Q: What does PET-MAD-S 1.6 (machine-learned potential) give for a Ge_Sb center (3-fold site) in BaSb3 [C2/m] (1/24 substitution)?
A: The substitutional energy is 0.39 eV.

Q: What does PBEsol give for Rb3TeF [Pm-3m]?
A: The bulk modulus B is 20 GPa.

Task: estimate the PBEsol result for Ti substituting for Bi in SrBiO2Br [P21/m] (1 in 6).
Answer: substitutional energy -2.78 eV

Q: What does BLYP give for a freestanding sheet of Bi2STeI2 (remark: doubtful)?
A: The electron affinity (EA) is 4.47 eV.